Computed values

We ran PBEsol on Rb$_2$CaHfSe$_4$ (space group C2/m, No. 12) (uniaxial [100] strain of +2.4%) and found that its E(ε) − E(0) is 2.825 meV/atom and its tension-positive uniaxial stress is 1.367 GPa.
We ran PBE on yttrium monoaluminate (YAlO$_3$) (space group R-3c, No. 167) ([0001]–[1-100] shear strain: +3.38%) and found that its E(ε) − E(0) is 4.034 meV/atom and its σ$_{shear}$ is 3.636 GPa.
We ran MACE-MPA-0+D3(BJ) (machine-learned potential) on CdZnSn$_2$O$_6$ (space group R3, No. 146) ((10-10) plane strained biaxially by +3%, remaining dimensions unchanged) and found that its E(ε) − E(0) is 19.11 meV/atom and its mean in-plane normal stress in the tension-positive convention is 7.420 GPa.
We ran PET-OMat-S (machine-learned potential) on Hf2Zr2NbN5 (space group I4/mmm) (-2% biaxial strain in the (110) plane) and found that its E(ε) − E(0) is 18.20 meV/atom and its mean in-plane normal stress in the tension-positive convention is -13.04 GPa.
We ran PBE+D3(BJ) on GeSSe (space group P3m1, No. 156) ((0001)-plane biaxial strain: -1.6%) and found that its E(ε) − E(0) is 5.526 meV/atom and its mean in-plane normal stress in the tension-positive convention is -2.701 GPa.
We ran MACE-MPA-0 (machine-learned potential) on MnCoNi (space group P3m1) (-1.5% biaxial strain in the (0001) plane) and found that its E(ε) − E(0) is 5.409 meV/atom and its mean in-plane normal stress in the tension-positive convention is -5.657 GPa.
We ran SevenNet-l3i5 (machine-learned potential) on LiAgCl$_2$ (space group R-3m, No. 166) (under uniaxial strain of +1.6% in the [1-100] direction, other dimensions fixed) and found that its E(ε) − E(0) is 0.731 meV/atom and its tension-positive uniaxial stress is 0.725 GPa.
We ran PET-OMat-S+D3(BJ) (machine-learned potential) on W2Mo2S3Se5 (space group Cm) (+1% biaxial strain in the (100) plane) and found that its E(ε) − E(0) is 2.740 meV/atom and its mean in-plane normal stress in the tension-positive convention is 2.257 GPa.
We ran RPBE on a 2D form of TiSTe (biaxially strained in plane by +1%) and found that its E(ε) − E(0) is 0.483 meV/atom and its average in-plane stress (tensile positive) is 0.655 N/m.
When InGaSTe (space group Pmn2$_1$, No. 31) (uniaxial [100] strain of -1.5%) is calculated with PET-OMAD-S (machine-learned potential), the E(ε) − E(0) is 0.871 meV/atom and the tension-positive uniaxial stress is -0.744 GPa.
We ran SevenNet-l3i5 (machine-learned potential) on MoRu3 (space group P63/mmc) (+3% biaxial strain in the (0001) plane) and found that its E(ε) − E(0) is 28.88 meV/atom and its mean in-plane normal stress in the tension-positive convention is 9.691 GPa.
When spinel CdIn2O4 (space group Fd-3m) (-0.75% biaxial strain in the (001) plane) is calculated with PET-MAD-S 1.6 (machine-learned potential), the E(ε) − E(0) is 0.665 meV/atom and the mean in-plane normal stress in the tension-positive convention is -0.999 GPa.
When Cu$_2$ZnO$_4$ (space group I4$_1$/a, No. 88) ((110)-plane biaxial strain: -0.5%) is calculated with PBEsol, the E(ε) − E(0) is 0.289 meV/atom and the mean in-plane normal stress in the tension-positive convention is -0.806 GPa.
When BiSbS2 (space group P3m1) (+3.6% biaxial strain in the (0001) plane, other dimensions held) is calculated with PET-OMat-S+D3(BJ) (machine-learned potential), the E(ε) − E(0) is 21.67 meV/atom and the mean in-plane normal stress in the tension-positive convention is 3.411 GPa.
When a 2D form of hafnium(IV) selenide (HfSe$_2$) (uniaxial strain of +0.8% in the sheet plane, transverse to the shortest primitive vector) is calculated with LDA, the E(ε) − E(0) is 0.514 meV/atom and the uniaxial stress (tension positive) is 0.575 N/m.
When CrMnPGe (space group Cm, No. 8) (under uniaxial strain of -3% in the [100] direction, other dimensions fixed) is calculated with MACE-MPA-0 (machine-learned potential) (remark: doubtful: it relaxed to a cell whose proportions differ from the given one's by over 8%), the E(ε) − E(0) is 4.130 meV/atom and the tension-positive uniaxial stress is -3.583 GPa.
We ran r2SCAN on PtPd$_3$CuAl$_3$ (space group P4mm, No. 99) ((100) plane strained biaxially by -3.6%, remaining dimensions unchanged) (remark: doubtful) and found that its E(ε) − E(0) is 45.56 meV/atom.
When Sn4Se5S3 (space group Cm) (-1% uniaxial strain along [100]) is calculated with PBE, the E(ε) − E(0) is 0.479 meV/atom and the tension-positive uniaxial stress is -0.575 GPa.
When FeCo$_7$ (space group P4/mmm, No. 123) ([110]–[001] shear strain: +1.12%) is calculated with SevenNet-l3i5 (machine-learned potential), the E(ε) − E(0) is 0.716 meV/atom and the σ$_{shear}$ is 1.870 GPa.
When TaMo$_3$S$_6$Se$_2$ (space group Pm, No. 6) ((001)-plane biaxial strain: -1%) is calculated with PBE+D3(BJ), the E(ε) − E(0) is 2.946 meV/atom and the mean in-plane normal stress in the tension-positive convention is -2.653 GPa.
When Zn$_7$S$_4$Se$_3$ (space group R3m, No. 160) ((0001)-plane biaxial strain: -2.4%) is calculated with MACE-MPA-0 (machine-learned potential), the E(ε) − E(0) is 10.91 meV/atom and the mean in-plane normal stress in the tension-positive convention is -3.481 GPa.
We ran PET-MAD-S 1.6 (machine-learned potential) on wurtzite aluminium nitride (space group P6$_3$mc, No. 186) ((10-10) plane strained biaxially by -2.4%, remaining dimensions unchanged) and found that its E(ε) − E(0) is 18.36 meV/atom and its mean in-plane normal stress in the tension-positive convention is -12.46 GPa.
When a 2D form of HfZrS$_4$ (biaxially strained in plane by -3%) is calculated with PET-OMAD-S (machine-learned potential), the E(ε) − E(0) is 19.62 meV/atom and the average in-plane stress (tensile positive) is -2.899 N/m.
We ran SevenNet-l3i5 (machine-learned potential) on MgSc$_6$HfO$_{12}$ (space group C2, No. 5) ((001) plane strained biaxially by -1.5%, remaining dimensions unchanged) and found that its E(ε) − E(0) is -10.84 meV/atom and its mean in-plane normal stress in the tension-positive convention is 0.308 GPa.